Calculated properties

According to optB88-vdW, Hf2PTe2 (R-3m) (on the lattice of Hf2PSe2) has a mean density of states in a window of roughly ±0.2 eV centred on EF of 0.346 states/eV per atom.
According to SevenNet-0 (machine-learned potential), Zr₂V₂W₃ (R3̄m) has a formation enthalpy of 0.04 eV atom⁻¹.
According to rVV10, InGa₇Se₆S₂ (P3m1) (uniaxial strain ∥ [112̄0]: +2%, transverse dimensions constant) has an E_strained − E_unstrained of 2.572 meV atom⁻¹ and a uniaxial stress (tension positive) of 1.587 GPa.
According to PBEsol, CsKLi₂Se₂ (P4mm) (remark: without LO-TO splitting) has a top zone-centre optical mode of 362 1/cm.
At the HISS+SOC level, ZnAl₂SeTe₃ (P1) shows a theoretical Eg^dir of 2.644 eV.
At the PBEsol level, Fr₂CaTe₂ (Ibam) shows a transverse wave speed cT in a polycrystalline solid of 0.924 km/s and a Debye temperature derived from elastic moduli of 84.39 K.
According to LDA, SnSe₂ (R3̄m) (remark: doubtful: it includes the strain energy of another functional's geometry) has an energy relative to the 1T phase of 11.29 meV atom⁻¹.
According to PBEsol, CeCuGe (P6₃/mmc) ((0001) in-plane biaxial strain of -1.6%) has an εzz (z normal to the (0001) plane) of 2.580 %.
At the PBEsol level, Ti₃Ta₂NbFe₃Ru₃ (Cmm2) shows a bulk modulus B of 227 GPa.
According to AM05, LaCoAl5 (P4/mmm) has a cell volume per atom of 18.1 A^3/atom.
At the HSE06 level, V₂TaNbC₄ (P2/m) shows a formation enthalpy of -0.60 eV atom⁻¹.
At the PET-OMAD-S (machine-learned potential) level, RhIrCu₄ (P4/mmm) shows a lowest optical phonon frequency at Γ (imaginary shown as negative) of 74.52 1/cm.